Calculations on a surface In atom (bonded to 5 O; 1.5 Å below the adsorbate-free surface's top heavy atom) beside the adsorbed product of the step O-GaEt2* + H2O → O-GaEt(OH)* + C2H6 (earlier: GaEt3 binds at O-H and loses Et as C2H6) on hydroxylated bixbyite In2O3(111), with 3.4 bridging OH per nm² (coverage 0.56 per nm²) with r2SCAN ΔSCF on r2SCAN+rVV10 geometries (remark: its lab check passed, but had no case like this; the product may have lower forms) yield an In 3d5/2 chemical shift referenced to the substrate's own In 3d5/2 line of 0.51 eV, an In 3d5/2 CLS in the initial-state approximation, relative to the substrate peak of 0.47 eV and a relaxation contribution to the In 3d5/2 chemical shift with respect to the substrate peak of 0.04 eV.